DFT results

Q: What does GGA-PBEsol give for a (11$\bar{2}$0)-oriented PtSeTe surface (space group P3m1) (film thickness 3.9 Å)?
A: The CBM depth below vacuum is 4.13 eV.